{"compound": "cyclo[C(CHCH3)CHCHCHCH] adsorbed on Ir(111) precovered with 5.8 O per nm²", "system": "A = 1.03 nm²", "method": "rev-vdW-DF2", "shortest bond from adsorbate C to surface Ir [Å]": 2.15, "longest C-C bond length within the adsorbate [Å]": 1.52}